When HfCuZn intermetallic [No. 157] is calculated with SCAN+rVV10, the density of states within about 0.4 eV of the Fermi level is 0.560 states/eV per atom.
When the neutral C self-interstitial in Nb₂CSe₂ [No. 164] (supercell of 35 atoms) is calculated with r2SCAN+SOC, the density of states within about 0.4 eV of the Fermi level is 0.264 states/eV per atom.
We ran HSE06 on the ruthenium iridium silicide RuIr₂Si₂ [No. 164] and found that its density of states within about 0.4 eV of the Fermi level is 0.351 states/eV per atom.
We ran r2SCAN on the magnesium copper aluminum germanide Mg₃CuAl₃Ge₂ [No. 189] and found that its density of states within about 0.4 eV of the Fermi level is 0.241 states/eV per atom.
We ran HSE06 on Cr2AlC [R3m] and found that its density of states within about 0.4 eV of the Fermi level is 0.358 states/eV per atom.
When a neutral Ti monovacancy (site 2 of 3) in Ti₅In₆ intermetallic [No. 71] (supercell of 33 atoms) is calculated with HISS, the density of states within about 0.4 eV of the Fermi level is 0.437 states/eV per atom.
When a neutral In vacancy (6-fold site) in SnGeIn4Se8 [R3m] (28-atom cell) is calculated with mBEEF, the density of states within about 0.4 eV of the Fermi level is 0.207 states/eV per atom.
We ran PBEsol on a neutral Zr monovacancy (site 1 of 3) in zirconium gallium carbide Zr₁₀Ga₆C [No. 162] (supercell of 34 atoms) and found that its density of states within about 0.4 eV of the Fermi level is 0.889 states/eV per atom.
We ran vdW-DF2 on a neutral Pd-on-Y antisite defect in Y₃PtPd₂Sn₃ intermetallic [No. 157] (supercell of 27 atoms) and found that its density of states within about 0.4 eV of the Fermi level is 0.507 states/eV per atom.
When Li substituting for Ti in B11 TiAu [P4/nmm] (1 in 16) is calculated with PBEsol, the density of states within about 0.4 eV of the Fermi level is 0.706 states/eV per atom.
When a neutral Zn-on-Ag antisite defect (site 2 of 3) in SrAg₆Zn₆ intermetallic [No. 12] (supercell of 26 atoms) is calculated with HSEsol, the density of states within about 0.4 eV of the Fermi level is 0.270 states/eV per atom.
When Cu4Sn3Bi [Pmm2] is calculated with N12, the density of states within about 0.4 eV of the Fermi level is 0.358 states/eV per atom.
When Re incorporated on the Ni sublattice (site 1 of 2) in strontium nickel oxide SrNi₄O₈ [No. 166] (1 in every 8 substituted) is calculated with PBEsol, the density of states within about 0.4 eV of the Fermi level is 0.529 states/eV per atom, the spin polarisation near the Fermi level is 34.40 %, the net spin moment of the cell is 6.478 μB and the largest spin moment on one atom is 1.061 μB.
When K substituting for Ba in BaPt2Zn2 [I4/mmm] (1 in 5) is calculated with r2SCAN, the density of states within about 0.4 eV of the Fermi level is 0.328 states/eV per atom.
We ran MS-PBEl on a neutral Ti monovacancy in TiVCrMn intermetallic [No. 216] (supercell of 32 atoms) and found that its density of states within about 0.4 eV of the Fermi level is 1.073 states/eV per atom.
When a neutral Mo-on-Ti antisite defect (site 1 of 2) in titanium tungsten molybdenum sulfide Ti₂WMoS₈ [No. 25] (supercell of 24 atoms) is calculated with r2SCAN+D3(BJ), the density of states within about 0.4 eV of the Fermi level is 0.472 states/eV per atom.